Simulation summary

Li3As (P63/mmc) / r²SCAN / calculated largest energy gap near the Fermi level: 1.009 eV / calculated energy of the lowest unoccupied state relative to the highest occupied state: 1.009 eV
MgHf<sub>2</sub>Pd<sub>9</sub> (P4/mmm), Zn substituting for Pd (Zn<sub>Pd</sub>) (site 2 of 4), substituted fraction x = 1/18 / r2SCAN+SOC (remark: doubtful: it includes the strain energy of another functional's geometry) / ΔE<sub>sub</sub>: 0.24 eV
LiMgLa2Au4Zn4 (C2/m) / r²SCAN / crystallographic density D<sub>x</sub>: 9.335 g/cm^3 / average nearest-neighbor distance ⟨d<sub>NN</sub>⟩: 2.753 Å / unit-cell edge length a: 15.81 Å / b: 4.499 Å / unit cell dimension c: 7.804 Å / conventional-cell β: 119.5 degrees
(100)-oriented K<sub>2</sub>PtH<sub>4</sub> surface (P4<sub>2</sub>/mnm), 8.3 Å thick / GGA-PBEsol / surface energy per unit area: 0.23 J/m^2
Cu3Ge (P63/mmc), Ni substituting for Cu, 1 in 18 / GGA-PBEsol / ΔE<sub>sub</sub>: -0.34 eV
In<sub>5</sub>Ga<sub>3</sub>Te<sub>3</sub>Se<sub>5</sub> (P1) / optB86b-vdW / calculated largest energy gap near the Fermi level: 0.250 eV / calculated energy of the lowest unoccupied state relative to the highest occupied state: 0.250 eV
(11-20)-oriented CaNbB<sub>4</sub> surface (P6/mmm), 9.3 Å thick / HSE / calculated electronic band gap: 0.00 eV
Ca<sub>2</sub>BiAsO<sub>6</sub> (Cmc2<sub>1</sub>), Ti substituting for Bi (Ti<sub>Bi</sub>), substituted fraction x = 1/4 / r²SCAN / ΔE<sub>sub</sub>: -3.41 eV
Au3InSb2 (I4/mmm), (100) surface, 7.9 Å film / r2SCAN+SOC / calculated electronic band gap: 0.00 eV
4H-carborundum, neutral Co interstitial defect (Co<sub>i</sub>), relative to the pure elements, supercell of 72 atoms / HSE (remark: doubtful: it includes the strain energy of another functional's geometry) / formation energy E<sub>f</sub>: 5.05 eV
Sr<sub>2</sub>ZnTe<sub>2</sub>F<sub>2</sub> (P-4m2), In substituting for Zn (In<sub>Zn</sub>), substituted fraction x = 1/4 / r²SCAN / calculated largest energy gap near the Fermi level: 1.183 eV / calculated energy of the lowest unoccupied state relative to the highest occupied state: 0.000 eV
Mg<sub>2</sub>Pt<sub>5</sub>Au (Pbam), neutral vacancy on the Au sublattice (V<sub>Au</sub>), relative to the pure elements, supercell of 32 atoms / GGA-PBEsol / formation energy E<sub>f</sub>: 1.60 eV
RhIn<sub>2</sub>S<sub>4</sub> (Imma), Cl substituting for S (Cl<sub>S</sub>) (next to 3 In and 1 Rh), substituted fraction x = 1/16 / r²SCAN / near-Fermi-level density of states (DOS, window half-width ≈ 0.4 eV): 0.229 states/eV per atom
(101)-oriented Mg<sub>4</sub>HfAg<sub>5</sub> surface (P4/mmm), 12.5 Å thick / mBEEF (remark: doubtful: it includes the strain energy of another functional's geometry) / surface energy per unit area: 1.18 J/m^2
Sc<sub>2</sub>AsPO<sub>6</sub> (R3m) / r²SCAN / elastic tensor component C<sub>33</sub>: 88.99 GPa / elastic tensor component C<sub>44</sub>: 23.64 GPa / mixing energy relative to ScAsO<sub>3</sub> and ScPO<sub>3</sub> in the R3m structure: 4.449 meV per atom / polycrystalline Poisson's ratio ν (Hill average): 0.357 / longitudinal sound speed in the polycrystalline material: 6.317 km/s / polycrystalline transverse sound velocity: 2.975 km/s
(110)-oriented Y<sub>2</sub>IrIn surface (P4/mmm), 7.3 Å thick / HISS (remark: doubtful: it includes the strain energy of another functional's geometry) / surface energy per unit area: 1.15 J/m^2